lanthanum rhodium platinum antimonide (LaRhPtSb2) in P4/nmm by r2SCAN -> partial DOS of La 5d states at E_F per eV and La atom 0.45, partial DOS of La 4f states at E_F per eV and La atom 0.083, partial DOS of Pt 5d states at E_F per eV and Pt atom 0.19, partial DOS of Rh 4d states at E_F per eV and Rh atom 0.54, partial DOS of Sb 5s states at E_F per eV and Sb atom 0.046, partial DOS of Sb 5p states at E_F per eV and Sb atom 0.26
AlEuB3O7 in Cmme by r2SCAN -> Eu 5d electron count per atom (filled states) 0.7, normalized first moment of the occupied Eu 5d projected density of states about the VBM -7.52 eV, Eu 4f electron count per atom (filled states) 7.0, normalized first moment of the occupied Eu 4f projected density of states about the VBM -0.15 eV, Al 3p electron count per atom (filled states) 0.7, normalized first moment of the occupied Al 3p projected density of states about the VBM -9.13 eV
Mg3Zn2 intermetallic in Immm by r2SCAN -> main component V_zz of the EFG tensor at Zn 2.32 ×10²¹ V/m², Zn-site field-gradient asymmetry parameter 0.27, absolute value of eQV_zz/h at the zinc nucleus 6.84 MHz, highest pure quadrupole resonance frequency of zinc 2.02 MHz
SrPt3Sn2 in P6/mmm by r2SCAN -> reflectance at a wavelength of 450 nm 44 %, reflectance at a wavelength of 550 nm 49 %, reflectance at a wavelength of 633 nm 60 %, reflectance at a wavelength of 650 nm 60 %
potassium actinium sulfide (KAcS2) in R-3m by r2SCAN+rVV10 -> nearest-neighbour Ac–S distance 3.00 angstrom, nearest-neighbour K–S distance 3.27 angstrom
gold antimonide (Au3Sb) in Cmcm by r2SCAN -> cell volume per atom 19.8 Å3/atom
Eu5O10Se2Cl3 in C2/m by r2SCAN (remark: One compound that might be among its lowest competing phases, Eu2O2(SeO3) (structure by analogy, space group Aem2, with 32 atoms in its primitive cell), went uncalculated, so the energy above the hull may be too low) -> E above hull 0.0 meV/atom
C6H9ClCuN2O4 in P-1 by r2SCAN+rVV10 -> C 2p electron count per atom (filled states) 2.4, normalized first moment of the occupied C 2p projected density of states about the VBM -5.39 eV, O 2p electron count per atom (filled states) 4.9, normalized first moment of the occupied O 2p projected density of states about the VBM -4.02 eV, Cl 3p electron count per atom (filled states) 5.6, normalized first moment of the occupied Cl 3p projected density of states about the VBM -1.82 eV